- Ca₂Cd₂P₃ [C2/m]: HSE mean distance from Ca to its 11 nearest neighbours 3.215 Å
- Ba₂CaPbTi₄O₁₂ [Fmm2]: HSE mean distance from Ca to its 11 nearest neighbours 2.748 Å